formula & case & method & remark & oxygen-17 quadrupolar coupling C_Q [MHz] \\
\hline
amorphous In-Ga oxide (In:Ga = 1:5) & O atom (bonded to 1 In and 2 Ga at 1.83 to 2.18 Å) (the higher in coupling of 2 such), defect-free, quenched sample 6 & HSE06 on r2SCAN geometries & such values missed their lab check; a learned potential made the glass & 5.71 \\